According to r²SCAN+U+rVV10, WO$_{2}$ (P6$_{3}$/mmc) (temperature: 300) has a r2SCAN+U Boltzmann-transport lattice thermal conductivity κ$_{l}$ along the highest-κ direction at room temperature of 255.42 W/(m K), a r2SCAN+U BTE phonon thermal conductivity κ$_{ph}$ in the direction of poorest heat conduction at room temperature of 3.20 W/(m K), a lattice thermal conductivity anisotropy κ$_{max}$/κ$_{min}$ at room temperature (r2SCAN+U, BTE) of 79.92, a r2SCAN+U BTE mean phonon thermal conductivity at room temperature neglecting phonon-isotope scattering of 182.09 W/(m K), a mean relative phonon linewidth at room temperature (BTE, r2SCAN+U) of 0.4 % and a relative contribution of phonon coherences to the lattice thermal conductivity at room temperature (BTE, r2SCAN+U) of 0.0 %. At the r²SCAN+U level, BaCo2O4 (P21/m) (temperature: 300) shows a r2SCAN+U Boltzmann-transport lattice thermal conductivity κ$_{l}$ along the highest-κ direction at room temperature of 34.88 W/(m K), a lattice thermal conductivity along the least conductive direction at room temperature (r2SCAN+U) of 10.49 W/(m K), a κ$_{L}$,max/κ$_{L}$,min (r2SCAN+U, 300 K) of 3.3, a r2SCAN+U BTE mean phonon thermal conductivity at room temperature neglecting phonon-isotope scattering of 26.78 W/(m K), a mean relative phonon linewidth at room temperature (r2SCAN+U) of 0.7 % and a 4-phonon to total scattering rate ratio τ$_{4ph}$⁻¹/τ$_{tot}$⁻¹ for heat-carrying modes (phonon BTE, r2SCAN+U, 300 K) of 3 %. At the r²SCAN+U level, ScAlMoO$_{6}$ (P312) (temperature: 300) shows a r2SCAN+U Boltzmann-transport lattice thermal conductivity κ$_{l}$ along the highest-κ direction at room temperature of 5.29 W/(m K), a r2SCAN+U BTE mean phonon thermal conductivity at room temperature neglecting phonon-isotope scattering of 5.11 W/(m K), a 4-phonon to total scattering rate ratio τ$_{4ph}$⁻¹/τ$_{tot}$⁻¹ for heat-carrying modes (phonon BTE, r2SCAN+U, 300 K) of 6 % and a mean free path at which the normalized cumulative κ$_{ph}$ reaches 0.5 at room temperature in r²SCAN+U BTE calculations of 18.8 nm. At the r²SCAN+U level, Na$_{2}$ZnNi$_{3}$O$_{8}$ (C2/m) (temperature: 300) shows a r2SCAN+U Boltzmann-transport lattice thermal conductivity κ$_{l}$ along the highest-κ direction at room temperature of 8.01 W/(m K), a r2SCAN+U BTE mean phonon thermal conductivity at room temperature neglecting phonon-isotope scattering of 6.05 W/(m K), a 4-phonon to total scattering rate ratio τ$_{4ph}$⁻¹/τ$_{tot}$⁻¹ for heat-carrying modes (phonon BTE, r2SCAN+U, 300 K) of 18 % and a mean free path at which the normalized cumulative κ$_{ph}$ reaches 0.5 at room temperature in r²SCAN+U BTE calculations of 15.0 nm.